r2SCAN+rVV10 shifted to the HSE06 gap run on CsLiTeBr6 (P312) finished: onset of direct absorption at 1 per μm = 3.38 eV, theoretical onset above band gap = 0.06 eV, onset of direct absorption at 10 per μm = 3.38 eV, direct absorption at 589 nm = 0.00 per μm, efficiency of an ideal solar cell 0.5 μm thick by direct absorption = 1.8 %
r2SCAN+rVV10 shifted to the HSE06 gap run on trigonal BaSrMgCl6 (P-31c) finished: onset of direct absorption at 1 per μm = 6.93 eV, theoretical onset above band gap = 0.21 eV, onset of direct absorption at 10 per μm = 7.39 eV, direct absorption at 589 nm = 0.00 per μm, efficiency of an ideal solar cell 0.5 μm thick by direct absorption = 0.0 %
r2SCAN shifted to the HSE06 gap run on rhombohedral BaSb2B2O7 (R32) finished: onset of direct absorption at 1 per μm = 4.14 eV, theoretical onset above band gap = 0.56 eV, onset of direct absorption at 10 per μm = 4.20 eV, direct absorption at 589 nm = 0.00 per μm, efficiency of an ideal solar cell 0.5 μm thick by direct absorption = 0.0 %
r2SCAN shifted to the HSE06 gap run on Mg2(OH)3Cl (Pnma) finished: onset of direct absorption at 1 per μm = 6.94 eV, theoretical onset above band gap = 0.09 eV, onset of direct absorption at 10 per μm = 7.57 eV, direct absorption at 589 nm = 0.00 per μm, efficiency of an ideal solar cell 0.5 μm thick by direct absorption = 0.0 %
r2SCAN shifted to the HSE06 gap run on rhombohedral KRh(SeO4)2 (R-3) finished: onset of direct absorption at 1 per μm = 4.03 eV, theoretical onset above band gap = 0.16 eV, onset of direct absorption at 10 per μm = 4.29 eV, direct absorption at 589 nm = 0.00 per μm, efficiency of an ideal solar cell 0.5 μm thick by direct absorption = 0.0 %
r2SCAN+rVV10 shifted to the HSE06 gap run on monoclinic KBiSn2F8 (P2/m) finished: onset of direct absorption at 1 per μm = 4.15 eV, theoretical onset above band gap = 0.10 eV, onset of direct absorption at 10 per μm = 4.48 eV, direct absorption at 589 nm = 0.00 per μm, efficiency of an ideal solar cell 0.5 μm thick by direct absorption = 0.0 %
r2SCAN shifted to the HSE06 gap run on orthorhombic SnO2 (Pnma) finished: onset of direct absorption at 1 per μm = 3.86 eV, theoretical onset above band gap = 0.66 eV, onset of direct absorption at 10 per μm = 4.97 eV, direct absorption at 589 nm = 0.00 per μm, efficiency of an ideal solar cell 0.5 μm thick by direct absorption = 1.1 %
r2SCAN shifted to the HSE06 gap run on triclinic Na6Be8O11 (P-1) finished: onset of direct absorption at 1 per μm = 5.70 eV, theoretical onset above band gap = 0.36 eV, onset of direct absorption at 10 per μm = 6.71 eV, direct absorption at 589 nm = 0.00 per μm, efficiency of an ideal solar cell 0.5 μm thick by direct absorption = 0.0 %